crystal  space group  system  theory  result
MgZnO2  P4/mmm, tetragonal  uniaxially strained by -1.5% along [110]  BEEF-vdW  strain energy per atom 1.279 meV/atom; uniaxial tensile stress (negative in compression) -2.620 GPa
wurtzite MgTe  -  uniaxially strained by -1% along [11-20]  BLYP  strain energy per atom 0.473 meV/atom; uniaxial tensile stress (negative in compression) -0.393 GPa
MgCu2SiSe4  Pmn21, orthorhombic  uniaxially strained by -2.4% along [010]  r2SCAN meta-GGA  strain energy per atom 2.731 meV/atom; uniaxial tensile stress (negative in compression) -1.648 GPa
2H-SiC  -  +1.6% isotropic strain within the (11-20) plane  PET-MAD-S 1.6 (machine-learned potential)  strain energy per atom 8.297 meV/atom; mean in-plane stress σ∥ (positive = tensile) 7.861 GPa
Hf2TiS6  P-3m1  -2% biaxial strain in the (0001) plane  rVV10  strain energy per atom 9.119 meV/atom; mean in-plane stress σ∥ (positive = tensile) -3.479 GPa
Sr2CaO3  P-3m1, trigonal  -0.5% isotropic strain within the (0001) plane  PET-OMat-S (machine-learned potential)  strain energy per atom 0.479 meV/atom; mean in-plane stress σ∥ (positive = tensile) -0.940 GPa
GaAl2P3  Imm2, orthorhombic  uniaxially strained by -1% along [100]  r2SCAN meta-GGA  strain energy per atom 0.942 meV/atom; uniaxial tensile stress (negative in compression) -1.454 GPa
InGaN2  P3m1, trigonal  uniaxially strained by -1% along [0001]  PET-OMAD-S (machine-learned potential)  strain energy per atom 1.085 meV/atom; uniaxial tensile stress (negative in compression) -2.544 GPa
Ba2SeH2  I4/mmm  +1% biaxial strain in the (100) plane, other dimensions held  WC  strain energy per atom 1.158 meV/atom; mean in-plane stress σ∥ (positive = tensile) 0.905 GPa
MgHg3SeTe3  R3m, rhombohedral  +0.8% isotropic strain within the (0001) plane  PET-OMat-S (machine-learned potential)  strain energy per atom 0.876 meV/atom; mean in-plane stress σ∥ (positive = tensile) 0.512 GPa
TiZn2Si  P4/mmm  +2% biaxial strain in the (001) plane  MACE-MPA-0 (machine-learned potential)  strain energy per atom 7.961 meV/atom; mean in-plane stress σ∥ (positive = tensile) 4.289 GPa
Hg3SSe2  P3m1, trigonal  uniaxially strained by -2.4% along [11-20]  DFT-LDA  strain energy per atom 1.927 meV/atom; uniaxial tensile stress (negative in compression) -0.987 GPa
KSrRhF6  P312, trigonal  biaxially strained by +1.5% in the (11-20) plane, cell otherwise fixed  DFT-LDA  strain energy per atom 2.995 meV/atom; mean in-plane stress σ∥ (positive = tensile) 1.981 GPa
Be2Zn3Se4Te  R3m, rhombohedral  -3% isotropic strain within the (11-20) plane  PBEsol+U  strain energy per atom 16.29 meV/atom; mean in-plane stress σ∥ (positive = tensile) -4.209 GPa
BeMgZn2S4  P-42m, tetragonal  -1% isotropic strain within the (100) plane  PET-OMat-S (machine-learned potential)  strain energy per atom 1.141 meV/atom; mean in-plane stress σ∥ (positive = tensile) -0.961 GPa
RbCaH2F  P4/mmm, tetragonal  uniaxially strained by +1.6% along [100]  r2SCAN meta-GGA  strain energy per atom 0.764 meV/atom; uniaxial tensile stress (negative in compression) 0.833 GPa
HfSnS4  P3m1, trigonal  -0.75% isotropic strain within the (0001) plane  rev-vdW-DF2  strain energy per atom 1.302 meV/atom; mean in-plane stress σ∥ (positive = tensile) -1.183 GPa
HfRuIrAl  F-43m  +2% uniaxial strain along [111], other dimensions held  DFT (PBEsol)  strain energy per atom 6.650 meV/atom; uniaxial tensile stress (negative in compression) 7.180 GPa
cubic CdS  F-43m, cubic  uniaxially strained by +1% along [001]  LAK  strain energy per atom 0.158 meV/atom; uniaxial tensile stress (negative in compression) 0.242 GPa
Bi3SbSe2Te4  R3m, rhombohedral  uniaxially strained by +0.75% along [1-100]  r²SCAN+D3(BJ)  strain energy per atom 0.306 meV/atom; uniaxial tensile stress (negative in compression) 0.410 GPa
CdInAlSe3Te  P1, triclinic  uniaxially strained by +1.2% along [100]  PET-OMat-S (machine-learned potential)  strain energy per atom 0.376 meV/atom; uniaxial tensile stress (negative in compression) 0.326 GPa
Fe5NiGa2  I4/mmm, tetragonal  -1% isotropic strain within the (100) plane  CHGNet 0.3.0 (machine-learned potential)  strain energy per atom 1.480 meV/atom; mean in-plane stress σ∥ (positive = tensile) -2.092 GPa
Y2AlInO6  Cm, monoclinic  -2% isotropic strain within the (100) plane  PET-MAD-S 1.6 (machine-learned potential)  strain energy per atom 9.032 meV/atom; mean in-plane stress σ∥ (positive = tensile) -5.726 GPa
rhombohedral BiAlO3  R3c, rhombohedral  sheared by +6.75% between the [1-100] and [11-20] axes  DFT-LDA  strain energy per atom 15.34 meV/atom; shear stress 6.736 GPa
InGa3P4  P3m1, trigonal  -1.2% isotropic strain within the (10-10) plane  r2SCAN meta-GGA  strain energy per atom 3.513 meV/atom; mean in-plane stress σ∥ (positive = tensile) -2.204 GPa
InGeSbSe4  R3m, rhombohedral  sheared by +4.5% between the [11-20] and [0001] axes  rVV10  strain energy per atom 2.587 meV/atom; shear stress 0.694 GPa
Ag2BiAsO6  C2  +1.2% uniaxial strain along [100]  r²SCAN+SOC  strain energy per atom 0.846 meV/atom; uniaxial tensile stress (negative in compression) 1.647 GPa
Cd3HgS2Se2  R3m, rhombohedral  sheared by +3.38% between the [0001] and [11-20] axes  DFT-LDA  strain energy per atom 1.328 meV/atom; shear stress 0.483 GPa
Al2BP2As  I-4m2  -2.4% biaxial strain in the (001) plane  DFT (PBEsol)  strain energy per atom 11.08 meV/atom; mean in-plane stress σ∥ (positive = tensile) -4.255 GPa
InGa3As3N  Pm  +1.2% uniaxial strain along [001]  HSE06 hybrid DFT  strain energy per atom 1.183 meV/atom; uniaxial tensile stress (negative in compression) 1.523 GPa
GaAl3As3Sb  Cm, monoclinic  -1.5% isotropic strain within the (100) plane  WC  strain energy per atom 5.204 meV/atom; mean in-plane stress σ∥ (positive = tensile) -2.302 GPa
InGaTe3  Cmc21  +4.5% uniaxial strain along [100]  r²SCAN+D3(BJ)  strain energy per atom 10.63 meV/atom; uniaxial tensile stress (negative in compression) 2.236 GPa